Sr2Sc2O5 in P4/mmm, #123
functional: DFT (r2SCAN)
electron band mass: 0.76 m_e

Bi in Pnma, at 4 GPa
functional: optPBE-vdW
theoretical band gap: 0.00 eV
measured: Bi (phase not stated): band gap = 0.8 eV (monolayer, planar honeycomb bonded to SiC(0001), topologically nontrivial gap)

Sn2GeSSe5 in P3m1, #156
functional: DFT (LDA)
compression modulus: 39 GPa

HgCdZn5O7 in R3m, #160
functional: DFT-PBEsol
heat of formation: -1.20 eV per atom

ZrNbCr2Ge2 in P4mm, #99
functional: DFT-PBEsol
D(E) averaged from about 0.2 eV below to about 0.2 eV above E_F: 1.156 states/eV per atom
spin polarization around the Fermi energy: 18.95 %
maximum spin magnetic moment on a single atom: 0.211 Bohr magnetons

CsNa2As in R3m, #160
functional: DFT (r2SCAN)
theoretical minimum vertical band gap: 0.342 eV

Pb3SnS4 in C2/c, #15
functional: DFT-PBEsol
volume per atom: 25.1 Å3/atom

Rb2MgCl2Br2 in I4/mmm, #139
functional: DFT (LDA)
remark: without LO-TO splitting
ω_max(Γ): 316 cm⁻¹